Calculations on beta-strontium dibromide (Fm-3m) with PBEsol, at the excited state's structure yield an energy gap from the Ce³⁺ 5d level up to the bottom of the conduction band of 1.77 eV.
Calculations on calcium silicon nitride (CaSiN2) (I-42d) with PBEsol, at the excited state's structure yield an energy gap from the Ce³⁺ 5d level up to the bottom of the conduction band of 1.51 eV.
Calculations on Na2CaP4O12 (P4/nbm) with PBEsol, at the excited state's structure yield an energy gap from the Ce³⁺ 5d level up to the bottom of the conduction band of 0.90 eV.
Calculations on Ca(PF6)F (P-1) with PBEsol, at the excited state's structure yield an energy gap from the Ce³⁺ 5d level up to the bottom of the conduction band of 1.50 eV.
With PBEsol, at the excited state's structure, we obtain for hurlbutite (CaBe2(PO4)2) an energy gap from the Ce³⁺ 5d level up to the bottom of the conduction band of 2.03 eV.
With PBEsol, at the excited state's structure, we obtain for strontium phosphinate (Sr(H2PO2)2) (C2/c) an energy gap from the Ce³⁺ 5d level up to the bottom of the conduction band of 0.99 eV.